DFT results

[DFT-HSE06] a Si dangling bond (backed by two Si and one O) near the interface of HfO2/SiO2 on Si(001), 0.5 Å into the Si from interface 4, the lower (001) face of Si against SiO2 (remark: one site in one model): net spin moment (charge state +1) = 0.00 μB, length of the Si atom's shortest bond, to O (charge state +1) = 1.595 Å, intrinsic atomic orbital (IAO) charge of the Si atom (charge state +1) = 0.85 e